Computed values

Compound & Symmetry & Functional & Result \\
\hline
Sc2SiO5 & Cmc21 & PBEsol & electron effective mass m* 1.84 m0 \\
V2Mo3 & Fmmm & MACE-MPA-0 (machine-learned potential) & volume 14.8 Å3/atom \\